amorphous InGaZnO4, O atom (of a hydroxyl; neighbours Ga at 1.88 Å (which has 4 O), Zn at 2.06 Å (5 O); H at 0.992 Å; 0.99 Å from the defect) at interstitial H (charge +1; as a hydroxyl; nearest metals Zn at 2.3 Å, Ga at 2.4 Å, Zn at 2.8 Å, In at 3.0 Å and Ga at 3.1 Å), 1 eV broadening, energy scale calibrated to ZnO's measured peak by r2SCAN with half a core hole (remark: not checked against measurements; a learned potential made the glass; the structure isn't a minimum in HSE06; includes a lasting rearrangement of the glass) -> X-ray absorption cross-section σ at O K-edge peak 1 of 3 0.88 Mb, O K-edge absorption cross section at the 2nd of 3 peaks 1.05 Mb, absolute height of the 3rd of 3 oxygen K-edge absorption peaks 1.47 Mb